DFT results

CoRuAl2 (No. 225) / r²SCAN / Co–Al nearest-neighbor distance 2.53 Å / Ru–Al nearest-neighbor distance 2.53 Å
Ti2FeIr2AgAl2 (No. 115) / r²SCAN / Ti–Fe nearest-neighbor distance 2.60 Å / Ti–Ir nearest-neighbor distance 2.60 Å / Fe–Al nearest-neighbor distance 2.62 Å / Ir–Al nearest-neighbor distance 2.62 Å / Ag–Al nearest-neighbor distance 2.68 Å
Sr5GeSb2 (No. 62) / r2SCAN+rVV10 / electron density-of-states effective mass 0.65 m₀ / effective density of states at the conduction band edge at 300 K 1.3e+19 cm⁻³ / E_CB2 − E_CB1 0.00 eV / hole mass 1.7 m₀ / hole density-of-states effective mass 2.6 m₀ / effective density of states in the valence band at 300 K 1.1e+20 cm⁻³
InTiVBr6 (No. 5) / r2SCAN+U+rVV10 / mean net atomic charge of In from Bader analysis 0.79 e / mean net atomic charge of Ti from Bader analysis 1.79 e / mean net atomic charge of V from Bader analysis 1.36 e / mean net atomic charge of Br from Bader analysis -0.66 e